| Compound | Space group | Case | Functional | Result |
|---|---|---|---|---|
| gallium monosulfide | - | 2D form, +1.2% biaxial strain in its plane | PBE | average nearest-neighbour interatomic distance 2.384 Å; thickness between the outermost atoms 4.629 Å; shortest S nearest-neighbour distance 2.384 Å; maximum first-shell bond length around sulfur 2.384 Å |
| TaWS2Se2 | P3m1, No. 156 | +2.4% biaxial strain in the (0001) plane, other dimensions held | r2SCAN+D3(BJ) | average nearest-neighbour interatomic distance 2.498 Å; shortest W nearest-neighbour distance 2.449 Å; maximum first-shell bond length around tungsten 2.559 Å |
| Hf3W5N8 | Pmm2, No. 25 | on the lattice of Hf3Nb5N8 | PBEsol | average nearest-neighbour interatomic distance 2.175 Å; average distance from the W site to its 6 nearest neighbors 2.182 Å |
| Sn2S3Se | Ima2 | +1% biaxial strain in the (001) plane, other dimensions held | PBE | average nearest-neighbour interatomic distance 2.628 Å; shortest Sn nearest-neighbour distance 2.601 Å; maximum first-shell bond length around tin 2.733 Å |